Simulation summary

B for Si in plane 2 (site 4, with 1 Ti and 4 Si as neighbours) at a contact of amorphous Ti0.50Si0.50 on Si, sample 15 / a tunnelling model on HSE06 + SOC / log10(ρc [Ω·cm²]): -9.07
substitutional As on Si site 3 of plane 5, with 4 Si nearest neighbors, in wide sample 2 of an amorphous Ti₀.₅₀Si₀.₅₀ contact to Si / a tunnelling model on r²SCAN (VASP, relaxed) / log10(ρc [Ω·cm²]): -9.49
In substituting for Si in plane 4 (site 1, 4 Si neighbors) at the a-Ti₀.₅₀Si₀.₅₀/Si interface, sample 11 / a tunnelling model on HSE06 + SOC / log10(ρc [Ω·cm²]): -9.09